First-principles data

compound  space group  system  theory  remark  result
MgSc<sub>2</sub>SnSi  Pmc2<sub>1</sub>  -  LAK  -  electronic DOS in a window of about ±0.4 eV centered on the Fermi energy 0.389 states/eV per atom; excess enthalpy over a mechanical mixture of P4/mbm MgSc<sub>2</sub>Sn<sub>2</sub> and P4/mbm MgSc<sub>2</sub>Si<sub>2</sub> 45.22 meV per atom
CaY2AlO  P4/mmm  neutral Y-on-Al antisite, 30-atom cell  HISS  -  electronic DOS in a window of about ±0.4 eV centered on the Fermi energy 0.473 states/eV per atom
Ti<sub>2</sub>PdSi<sub>2</sub>  P4/mbm  -  DFT-LDA  -  electronic DOS in a window of about ±0.4 eV centered on the Fermi energy 0.606 states/eV per atom
V3P  Pm-3n  neutral O interstitial, 32-atom cell  DFT (PBEsol)  doubtful: the average over energy may be far from the value at the Fermi level itself, and can even change the other way  electronic DOS in a window of about ±0.4 eV centered on the Fermi energy 0.621 states/eV per atom
alpha-tungsten monocarbide  -  -  r2SCAN+rVV10  -  electronic DOS in a window of about ±0.4 eV centered on the Fermi energy 0.145 states/eV per atom
molybdenum hemicarbide (Mo<sub>2</sub>C)  Pbcn  Si replacing C, x_Si = 12.5%  DFT (PBEsol)  -  electronic DOS in a window of about ±0.4 eV centered on the Fermi energy 0.595 states/eV per atom
Ti<sub>6</sub>Bi<sub>2</sub>As  P31m  -  HSE06 hybrid DFT  -  electronic DOS in a window of about ±0.4 eV centered on the Fermi energy 0.572 states/eV per atom
TiNb15  Pm-3m  neutral Nb vacancy (site 3 of 4), 32-atom cell  OFR2  -  electronic DOS in a window of about ±0.4 eV centered on the Fermi energy 1.261 states/eV per atom